Calculated properties

At the r2SCAN+rVV10 level, Cl-covered GaAs(110) at a coverage of 8.9 Cl atoms/nm², starting from the clean surface (A = 1.35 nm² per surface cell) (remark: a rebuilt layer, which a real surface needn't reach; this method missed its lab check on level shifts) shows a shift of the vacuum level from the unmodified surface, relative to the potential deep in the slab of 1.32 eV.

According to rev-vdW-DF2//r2SCAN+rVV10, GaN(10-10) with one OH on each top Ga and one H on each top N, after 4.1 OH per nm² are replaced by Cl (A = 0.99 nm² per surface cell) has a shift of the vacuum level from the unmodified surface, relative to the potential deep in the slab of 0.89 eV.

At the RPBE//r2SCAN+rVV10 level, initially bare rutile TiO2(110), after adsorbing 3.5 HBr per nm² (1.15 nm² cell) (remark: a rebuilt layer, which a real surface needn't reach; sensitive to the slab's thickness) shows a shift of the vacuum level from the unmodified surface, relative to the potential deep in the slab of 0.57 eV.

According to r2SCAN+rVV10, initially bare InP(110), after adsorbing 10.9 Br per nm² (1.47 nm² cell) (remark: a rebuilt layer, which a real surface needn't reach; this method missed its lab check on level shifts) has a shift of the vacuum level from the unmodified surface, relative to the potential deep in the slab of 1.28 eV.

At the rev-vdW-DF2//r2SCAN+rVV10 level, structurally rearranged OH-functionalized amorphous Ta2O5 that has adsorbed 6.3 HCl molecules per square nanometer (A = 1.27 nm² per surface cell) (remark: a rebuilt layer, which a real surface needn't reach; one patch of a glass that a learned potential made; the starting surface has a lower form) shows a shift of the vacuum level from the unmodified surface, relative to the potential deep in the slab of 1.36 eV.

At the HSE06//r2SCAN+rVV10 level, initially bare α-quartz SiO2(0001), closed by siloxane bridges, after replacing 0.7 O per nm² by S (A = 1.44 nm² per surface cell) shows a shift of the vacuum level from the unmodified surface, relative to the potential deep in the slab of -0.03 eV.

According to r2SCAN+rVV10, silicon (111) surface, initially bare with a (2×2) adatom and rest-atom structure, with 7.8 × 10¹⁴ I atoms/cm² adsorbed (A = 1.53 nm² per surface cell) (remark: a rebuilt layer, which a real surface needn't reach; this method missed its lab check on level shifts) has a shift of the vacuum level from the unmodified surface, relative to the potential deep in the slab of 0.24 eV.

According to r2SCAN+rVV10, a restructured amorphous Si3N4 surface with F and NH, F-substituted at 1.7 N per nm² (3 F per N) (A = 1.16 nm² per surface cell) (remark: a rebuilt layer, which a real surface needn't reach; one patch of a glass that a learned potential made) has a shift of the vacuum level from the unmodified surface, relative to the potential deep in the slab of 0.57 eV.